First-principles data

1. Re cluster with 3 atoms on W(110), lowest-energy flat-lying configuration: r2SCAN+rVV10 d_min(Re-Re) in the cluster 2.56 Å, nearest-neighbor distance to a surface W atom 2.42 Å, Bader charge transfer from the cluster to the support (positive when the cluster loses electrons) -1.33 e, total Hirshfeld spin moment of the cluster 0.0 μB, E_adh, frozen free-cluster reference (positive = bound) 16.56 eV
2. Re_2 cluster on graphene, lowest-energy flat-lying configuration: r2SCAN+rVV10 d_min(Re-Re) in the cluster 2.11 Å, nearest-neighbor distance to a surface C atom 2.23 Å, Bader charge transfer from the cluster to the support (positive when the cluster loses electrons) 0.71 e, total Hirshfeld spin moment of the cluster 0.0 μB, E_adh, frozen free-cluster reference (positive = bound) 1.48 eV